Computed values

| Compound | Space group | System | Method | Remark | Relative energy per cell of 37 atoms (reference spin state: largest moment 0.16 μB, sum of moments 0.03 μB) [eV] |
|---|---|---|---|---|---|
| Nb | Im-3m | free-standing 1.73 nm diameter [111] nanowire, 37 atoms per repeat, in a competing spin state with moments of up to 0.24 μB that sum to 0.18 μB | r2SCAN | magnetic here, unlike the bulk, perhaps spuriously; functionals differ widely on its moments; its moments gain little, and may vanish with more k-points | 0.00 |